Computed values

tetragonal Sc₄CSe₃ (space group I4/mmm)
functional: BLYP
remark: doubtful: it includes the strain energy of another functional's geometry
formation energy from the elements: -1.35 eV per atom